1. F solute at the fcc Al Σ3 (112)[1-10] STGB, 1.28 solute atoms/nm²: RPBE (remark: the same calculation in r2SCAN missed its lab check) segregation energy at the most favorable segregation site, referenced to the lowest-energy bulk Al site (negative means segregation is favorable) -0.47 eV